Calculated properties

At the PBE level, Br substituting for S in Au3TaS2Te2 (Cmm2) (under -0.8% of biaxial strain in the (010) plane (on the ordered crystal's own axes), 1 in 8) (remark: doubtful: the moment doesn't fit the electron count, so bands are partly filled on this k-mesh) shows a total spin magnetic moment of the cell of 0.750 μB and a largest local magnetic moment (spin contribution) of 0.298 μB.
According to PBE, a neutral V_Ga center (site 1 of 4) in InGa₄AlN₆ (#156) (cell size N_atoms = 36) has a total spin magnetic moment of the cell of 2.999 μB and a largest local magnetic moment (spin contribution) of 0.480 μB.
According to r²SCAN, a neutral V_Sb center in Ga₃SbAs₂ (#156) (cell size N_atoms = 24) (remark: doubtful) has a total spin magnetic moment of the cell of 0.444 μB and a largest local magnetic moment (spin contribution) of 0.058 μB.
At the vdW-DF-cx level, a W_In center in InAlO₃ (#155) (1 of 8 replaced) shows a total spin magnetic moment of the cell of 2.926 μB and a largest local magnetic moment (spin contribution) of 2.000 μB.
At the r²SCAN level, a P_Si center (site 7 of 11) in SnSi₁₁ (#156) (1 of 44 replaced) (remark: doubtful) shows a total spin magnetic moment of the cell of 0.335 μB and a largest local magnetic moment (spin contribution) of 0.016 μB.
According to PBE, a neutral V_N center (site 2 of 6) in ZnAl₆SnN₈ (#6) (cell size N_atoms = 32) (remark: doubtful) has a total spin magnetic moment of the cell of 0.407 μB and a largest local magnetic moment (spin contribution) of 0.037 μB.
According to PBE, a neutral F vacancy in cubic K2SiF6 (Fm-3m) (36-atom cell) has a total spin magnetic moment of the cell of 1 μB and a largest local magnetic moment (spin contribution) of 0.095 μB.
According to r²SCAN, a neutral V_In center (next to 4 P) in ordered In₀.₅Al₀.₅P₀.₇₅As₀.₂₅ (#160) (cell size N_atoms = 32) (remark: doubtful: the moment doesn't fit the electron count, so bands are partly filled on this k-mesh) has a total spin magnetic moment of the cell of 1.138 μB and a largest local magnetic moment (spin contribution) of 0.340 μB.
According to PBE, Eu substituting for Ga in zinc-blende GaN (F-43m) (1 in 16) (remark: doubtful) has a total spin magnetic moment of the cell of 6 μB.
At the PBEsol level, a Mg_Co center (4-fold site) in spinel cobaltosic oxide (1 of 12 replaced) shows a total spin magnetic moment of the cell of 3.002 μB and a largest local magnetic moment (spin contribution) of 2.217 μB.
According to PBEsol, a neutral V_Mg center in ordered Mg₀.₅Cd₀.₅Sn₀.₅Si₀.₅O₃ (#146) (cell size N_atoms = 70) has a total spin magnetic moment of the cell of 2 μB and a largest local magnetic moment (spin contribution) of 0.093 μB.
According to TPSS, a neutral V_In center in a sheet of ordered In₀.₅Ga₀.₅Se (cell size N_atoms = 32) has a total spin magnetic moment of the cell of 1 μB and a largest local magnetic moment (spin contribution) of 0.204 μB.
At the r²SCAN level, an In_Ti center in Mg₂TiGeO₆ (#146) (1 of 4 replaced) shows a total spin magnetic moment of the cell of 1 μB and a largest local magnetic moment (spin contribution) of 0.111 μB.
According to PBE+D3, a neutral Li-on-Se antisite in Li3PS2Se2 (P-421m) (32-atom cell) (remark: doubtful) has a total spin magnetic moment of the cell of 0.000 μB and a largest local magnetic moment (spin contribution) of 0.000 μB.
According to SCAN, a neutral V_Ge center (site 4 of 6) in Sn₅SiGe₆ (#156) (cell size N_atoms = 36) (remark: doubtful) has a total spin magnetic moment of the cell of 0.425 μB and a largest local magnetic moment (spin contribution) of 0.026 μB.
According to PBE+D3(BJ), a neutral Li vacancy (2-fold site) in Li3As (P6/mmm) (32-atom cell) (remark: doubtful: the moment doesn't fit the electron count, so bands are partly filled on this k-mesh) has a total spin magnetic moment of the cell of 0.647 μB and a largest local magnetic moment (spin contribution) of 0.089 μB.
According to PBE, W substituting for V in GaVC2 (R3m) (1 in 7) (remark: doubtful) has a total spin magnetic moment of the cell of 0.317 μB and a largest local magnetic moment (spin contribution) of 0.046 μB.
At the rev-vdW-DF2 level, a neutral V_Ge center in trigermanium tetranitride (#220) (cell size N_atoms = 28) shows a total spin magnetic moment of the cell of 4.001 μB and a largest local magnetic moment (spin contribution) of 0.474 μB.
At the WC level, a neutral Ti vacancy in HfZrTi2O8 (C222) (36-atom cell) shows a total spin magnetic moment of the cell of 2 μB and a largest local magnetic moment (spin contribution) of 0.898 μB.
According to PBEsol, a neutral Fᵢ center in ordered Na₀.₅Li₁.₅S (#227) (cell size N_atoms = 24) has a total spin magnetic moment of the cell of 0.999 μB and a largest local magnetic moment (spin contribution) of 0.093 μB.
According to PBEsol, Ge substituting for P (site 2 of 3) in Al4P3As (R3m) (1 in 12) (remark: doubtful: the moment doesn't fit the electron count, so bands are partly filled on this k-mesh) has a total spin magnetic moment of the cell of 0.555 μB and a largest local magnetic moment (spin contribution) of 0.065 μB.
According to r²SCAN, a neutral V_Sn center (4-fold site) in spinel tritin tetranitride (#227) (cell size N_atoms = 28) has a total spin magnetic moment of the cell of 4.001 μB.
At the r²SCAN+rVV10 level, an As_Se center in Janus SnSSe (with 11.1% arsenic) shows a total spin magnetic moment of the cell of 0.998 μB and a largest local magnetic moment (spin contribution) of 0.202 μB.
At the LAK level, As substituting for Se in rock-salt MgSe (Fm-3m) (1 in 27) shows a total spin magnetic moment of the cell of 1 μB and a largest local magnetic moment (spin contribution) of 0.269 μB.